DFT results

intermetallic V2ZrCo3 [P4/mmm, #123] | MACE-MPA-0 (machine-learned potential) | shear modulus (VRH average): 29.76 GPa | Young's modulus (Voigt–Reuss–Hill average): 83.68 GPa | stiffness matrix element C11: 160.5 GPa | stiffness matrix element C12: 147.9 GPa | stiffness matrix element C13: 126.9 GPa | stiffness matrix element C33: 216.3 GPa
In4PSb3 [I-42m, #121], on the lattice of In4AsSb3 | PBEsol | shear modulus (VRH average): 22.40 GPa | Young's modulus (Voigt–Reuss–Hill average): 57.00 GPa | stiffness matrix element C11: 62.12 GPa | stiffness matrix element C12: 31.46 GPa | stiffness matrix element C13: 31.54 GPa | stiffness matrix element C33: 61.96 GPa
MgZn4S3Se2 [I-4m2, #119] | PET-MAD-S 1.6 (machine-learned potential) | shear modulus (VRH average): 28.25 GPa | Young's modulus (Voigt–Reuss–Hill average): 74.13 GPa | stiffness matrix element C11: 113.2 GPa | stiffness matrix element C12: 29.18 GPa | stiffness matrix element C13: 53.93 GPa | stiffness matrix element C33: 90.89 GPa
intermetallic FeCo4Ni2Pd [Pm, #6] | EAM (force field) | shear modulus (VRH average): 56.45 GPa | Young's modulus (Voigt–Reuss–Hill average): 151.8 GPa | Hill-averaged Poisson ratio: 0.345 | polycrystalline longitudinal sound velocity: 5.103 km/s | transverse sound velocity v_t of the polycrystalline aggregate: 2.485 km/s | θ_D^el: 366.1 K
Au2SiSe3 [Cmc21, #36] | PET-OMAD-S (machine-learned potential) | shear modulus (VRH average): 9.56 GPa | Young's modulus (Voigt–Reuss–Hill average): 24.29 GPa | Hill-averaged Poisson ratio: 0.271 | polycrystalline longitudinal sound velocity: 2.031 km/s | transverse sound velocity v_t of the polycrystalline aggregate: 1.139 km/s | θ_D^el: 129.5 K
Ti3Cu5Al2 [P4/mmm] | SevenNet-0 (machine-learned potential) | shear modulus (VRH average): 17.95 GPa | Young's modulus (Voigt–Reuss–Hill average): 51.29 GPa | stiffness matrix element C11: 123.6 GPa | stiffness matrix element C12: 118.2 GPa | stiffness matrix element C13: 115.2 GPa | stiffness matrix element C33: 138.5 GPa
Rb3RhO4 [I4/mmm] | MACE-MPA-0 (machine-learned potential) | shear modulus (VRH average): 16.05 GPa | Young's modulus (Voigt–Reuss–Hill average): 41.27 GPa | stiffness matrix element C11: 72.04 GPa | stiffness matrix element C12: 35.83 GPa | stiffness matrix element C13: 11.53 GPa | stiffness matrix element C33: 44.31 GPa
intermetallic Co2AgCu2 [I4mm, #107] | PET-OMat-S (machine-learned potential) | shear modulus (VRH average): 51.34 GPa | Young's modulus (Voigt–Reuss–Hill average): 136.9 GPa | stiffness matrix element C11: 215.8 GPa | stiffness matrix element C12: 79.12 GPa | stiffness matrix element C13: 120.6 GPa | stiffness matrix element C33: 163.7 GPa